DFT results

Q: What does r2SCAN+rVV10 give for the removal of one surface atom as H2O(g) on initially bare monoclinic HfO2(-111), after adsorbing 3.1 HF per nm² (1.31 nm² cell) (remark: not checked against measurements; a rebuilt layer, which a real surface needn't reach; an upper bound)?
A: The ΔE_removal at the most favorable site found, with any ligands drawn from the surface is 1.64 eV.

Q: What does HSE06//r2SCAN+rVV10 give for the removal of one surface atom as H2O(g) on hydroxylated bixbyite In2O3(111), with 3.4 bridging OH per nm², after adsorbing 3.4 HF per nm² (1.78 nm² cell) (remark: not checked against measurements; a rebuilt layer, which a real surface needn't reach; an upper bound)?
A: The ΔE_removal at the most favorable site found, with any ligands drawn from the surface is 1.23 eV.

Task: estimate the rev-vdW-DF2//r2SCAN+rVV10 result for the removal of one surface atom as SiH(g) on Si0.5Ge0.5(100)-(2×1) precovered with 1 ML H (one per dimer atom), after adsorptive uptake of 19.6 O/nm² (A = 1.23 nm² per surface cell) (remark: not checked against measurements; a rebuilt layer, which a real surface needn't reach; an upper bound; one random arrangement of the alloy).
Answer: ΔE_removal at the most favorable site found, with any ligands drawn from the surface 7.51 eV

Q: What does RPBE//r2SCAN+rVV10 give for the removal of one surface atom as ZnBr2(g) on initially bare wurtzite ZnO(10-10) after substituting 2 Br for each of 6.0 O per nm² (A = 1.34 nm² per surface cell) (remark: not checked against measurements; an upper bound)?
A: The ΔE_removal at the most favorable site found, with any ligands drawn from the surface is -0.61 eV.